intermetallic V3NbCo2 (space group P4/mmm)
functional: SevenNet-l3i5 (machine-learned potential)
heat of formation: 0.0 eV atom⁻¹

Al5PtPd2 (space group I4/mmm)
functional: DFT (r2SCAN)
heat of formation: -0.7 eV atom⁻¹

intermetallic NbRuCu (space group I4mm)
functional: AM05
heat of formation: 0.0 eV atom⁻¹

tungsten titanium iridium oxide WTiIr2O8 (space group Cmm2)
functional: DFT (r2SCAN)
heat of formation: -1.9 eV atom⁻¹

intermetallic RhCu3Ag2 (space group Amm2)
functional: DFT (PBEsol)
heat of formation: 0.1 eV atom⁻¹

C4Br6 (space group C2/m)
functional: rVV10
heat of formation: 0.2 eV atom⁻¹

Hf6ZnBi2 (space group P-62m)
functional: r2SCAN+SOC
heat of formation: -0.2 eV atom⁻¹

intermetallic CuPd5Cd2 (space group I4/mmm)
functional: DFT (LDA)
remark: doubtful: it includes the strain energy of another functional's geometry
heat of formation: -0.2 eV atom⁻¹

Cu2Ga2Se2TeS (space group P1)
functional: DFT (PBEsol)
heat of formation: -0.4 eV atom⁻¹

HI3 (space group P2_1/m)
functional: rev-vdW-DF2
heat of formation: -0.2 eV atom⁻¹

K2In3 (space group I4/mmm)
functional: PET-OMat-S (machine-learned potential)
heat of formation: -0.1 eV atom⁻¹

TaWS3Se (space group P3m1)
functional: optB86b-vdW
remark: doubtful: it includes the strain energy of another functional's geometry
heat of formation: -1.0 eV atom⁻¹

niobium zinc tin carbide Nb4ZnSnC2 (space group P-6m2)
functional: DFT (PBEsol)
heat of formation: -0.5 eV atom⁻¹

Pt2TeSe6 (space group P-31m)
functional: TM
remark: doubtful: it relaxed to a cell whose proportions differ from the given one's by over 8%
heat of formation: -0.2 eV atom⁻¹

lanthanum chromium carbide La2Cr2C3 (space group C2/m)
functional: SevenNet-l3i5 (machine-learned potential)
heat of formation: -0.3 eV atom⁻¹

In4TeS3 (space group C2/m), ordered, space group Cm, 50% unlike pairs
functional: PBEsol+D3(BJ)
remark: doubtful: it includes the strain energy of another functional's geometry
heat of formation: -0.5 eV atom⁻¹